- monoclinic HfO2, hydrogen-niobium pair (H_{i}–Nb_{Hf}), charge -1, spin 1/2, about C1 symmetry, nucleus: Hf with 7 O at 2.07 to 2.26 Å, 3.5 Å from the atom with the most spin: DFT-HSE06 (remark: hardly checked against measurements for such a metal; the isotropic part lacks core polarization) ¹⁷⁷Hf principal hyperfine coupling constant (smallest in magnitude) 6.95 MHz, ¹⁷⁷Hf A-tensor eigenvalue of intermediate magnitude 7.44 MHz, largest-magnitude principal value of the ¹⁷⁷Hf hyperfine tensor 7.61 MHz